free-standing wz-ZnO(11$\bar{2}$0) (bulk space group P6_3mc, thickness of 10 cation layers), each surface carrying 1 added H$_2$O per 29 Å² / PBEsol on r2SCAN+rVV10 geometries (remark: the same calculation in r2SCAN+rVV10 missed its lab check) / surface energy (mean of both faces, relative to the crystal and free H2O at 0 K): 0.33 J m⁻² / binding energy per adsorbed H$_2$O relative to the pristine film (negative for favorable binding): -1.306 eV
MoHCp adsorbed on Mo/N-terminated β-Mo2N(001) / optB88-vdW//rev-vdW-DF2 (remark: the same calculation in rev-vdW-DF2 missed its lab check) / formation energy (reference species: Mo(s), CH$_4$(g), H$_2$(g)): 4.30 eV